Simulation summary

Ba3Sn2Sb4 (C2/c); r²SCAN+rVV10; mean Bader charge (Ba): 1.34 e; mean Bader charge (Sn): 0.28 e; mean Bader charge (Sb): -1.14 e
YZrRu2 (P4/mmm); DFT-r2SCAN; mean Bader charge (Y): 1.52 e; mean Bader charge (Zr): 1.50 e; mean Bader charge (Ru): -1.51 e
EuCu5Al7 (Imm2); DFT-r2SCAN; mean Bader charge (Eu): 1.13 e; mean Bader charge (Cu): -1.16 e; mean Bader charge (Al): 0.67 e
LaAg3P2S8 (C2/c); DFT-r2SCAN; mean Bader charge (Ag): 0.47 e; mean Bader charge (La): 1.95 e; mean Bader charge (P): 1.54 e; mean Bader charge (S): -0.81 e
Ba4PbBr10 (Immm); r²SCAN+rVV10; mean Bader charge (Ba): 1.58 e; mean Bader charge (Pb): 1.28 e; mean Bader charge (Br): -0.76 e
InNbS2 (P-6m2); DFT-r2SCAN; mean Bader charge (In): 0.52 e; mean Bader charge (Nb): 1.57 e; mean Bader charge (S): -1.05 e
Sr2PaVS6 (P21/c); DFT-r2SCAN; mean Bader charge (Sr): 1.57 e; mean Bader charge (Pa): 2.31 e; mean Bader charge (V): 1.58 e; mean Bader charge (S): -1.17 e
Ca3Cu7Al2 (R-3m); DFT-r2SCAN; mean Bader charge (Ca): 1.32 e; mean Bader charge (Cu): -0.86 e; mean Bader charge (Al): 1.03 e